Computed values

When BiSb₃S₂Se₄ (space group Pm, #6) is calculated with HISS (remark: doubtful: it includes the strain energy of another functional's geometry), the mixing energy relative to Bi₂SSe₂ and Sb₂SSe₂ in the R-3m structure is -14.01 meV per atom.